DFT results

The reaction [C2H5S]* + MoCl5 → Cl* + [C2H5S]MoCl4* at a full inhibitor layer of diethyl disulfide (bound by Et2S2 → 2 C2H5S*; 2.8 per nm²), less one molecule per cell, on clean TiN(100) surface (1.78 nm² cell, gas at 10 Pa) was studied in transition-state theory on rev-vdW-DF2//r2SCAN+rVV10 (remark: not checked against measurements; from a constrained structure, not a true saddle; in the adsorbed product the ligand only bridges to the surface; with estimated vibrations), where its log10 of the reverse rate constant in s⁻¹ at 400 °C equals 11.7.
Within transition-state theory on r2SCAN+rVV10, the reaction C3H7O* + H2O → iPrOH + OH* at a full inhibitor layer of isopropanol (bound by iPrOH → C3H7O* + ½ H2; 4.0 per nm²) on bare tungsten(110) (1.48 nm² cell, gas at 10 Pa) (remark: this method missed its lab check on layers' densities and losses; the top comes before the co-reactant splits) is found to have a log10 of the reverse rate constant in s⁻¹ at 250 °C of 11.3 and a lg of the reactive collision probability at the surface at 250 °C of -5.1.
Within transition-state theory on optB88-vdW//r2SCAN+rVV10, the reaction TiBr4 → TiBr4* (between the inhibitors) at a full inhibitor layer of (dimethylamino)trimethylsilane (bound by SiMe3(NMe2) → SiC5H14N* + ½ H2; 1.9 per nm²) on bare ruthenium(0001) (1.57 nm² cell, gas at 10 Pa) (remark: not checked against measurements; from a constrained structure, not a true saddle; other bonds change too; the inhibitors move aside, over an unknown barrier; the top may be a constrained point on the way into the layer; with estimated vibrations) is found to have a log10 of the reverse rate constant in s⁻¹ at 400 °C of 2.2.
The reaction Ru(EtCp)2 → Ru(EtCp)* + EtCp* (Ru(EtCp)2 = bis(ethylcyclopentadienyl)ruthenium) on amorphous HfO2 with no terminating surface groups (1.19 nm² cell, gas at 10 Pa) was studied in transition-state theory on rev-vdW-DF2//r2SCAN+rVV10 (remark: this method missed its lab check on sticking probabilities; a lower path may exist; one patch of a glass that a learned potential made), where its log10 of the reverse rate constant in s⁻¹ at 250 °C equals -2.0.
The reaction C4H9S* → C4H9* + S* at a full inhibitor layer of butanethiol (bound by BuSH → C4H9S* + ½ H2; 5.6 per nm²) on bare copper(110) (1.08 nm² cell) was studied in transition-state theory on r2SCAN+rVV10 (remark: this method missed its lab check on layers' densities and losses; a surface atom is also pulled from its site; other bonds change too; the products may lie far above their lowest places; with estimated vibrations), where its log10 of the reverse rate constant in s⁻¹ at 250 °C equals 6.1.